With LDA (VWN), we obtain for Mg3P2 (space group P-3m1) an electron effective mass m* of 0.33 m_e.
Calculations on an isolated sheet of GaSe (gallium selenide) with r2SCAN yield an electron effective mass m* of 0.17 m_e.
Calculations on SnSi2C3 (space group I-4m2, #119) with PBE yield an electron effective mass m* of 0.30 m_e.
With PBEsol, we obtain for Al5P3As2 (space group R3m, #160) (+1.5% biaxial strain in the (0001) plane) an electron effective mass m* of 0.32 m_e.